Ge4SSe2Te (#6), shear strain of +1.5% between the [010] and [100] directions by rev-vdW-DF2 -> hole effective mass mh* harmonically averaged over directions 0.313 mₑ, strain energy per atom 0.701 meV per atom, shear stress component 0.613 GPa
Ni2AuSn4 (#166), +2.4% (11-20) biaxial strain by PBEsol+DMFT -> largest local d moment surviving at long times in the paramagnet 0.039 Bohr magnetons, max. d-shell μ_inst 0.958 Bohr magnetons, m*/m_band 1.127
MgHg3Se3Te (#156), +3% (11-20) biaxial strain by HSE12 -> computed band gap Eg 0.00 eV
beta-oxygen by LDA+SOC -> maximum spin magnetic moment on a single atom 0.802 Bohr magnetons, largest magnitude of the atomic orbital moment μL 0.000 Bohr magnetons
GaAl3P3As (#160) by MACE-MPA-0 (machine-learned potential) -> B0 90 GPa
Sn2Ge2Si3 (#160), +0.8% (0001) biaxial strain by HSE06 hybrid DFT -> computed band gap Eg 0.00 eV
Cd2SiO4 (I4/mmm) by B3LYP -> computed direct band gap 3.825 eV
Zn3HgSe4 (Fmm2), Aem2 order by Stillinger-Weber (force field) -> volume 24.0 Å³ per atom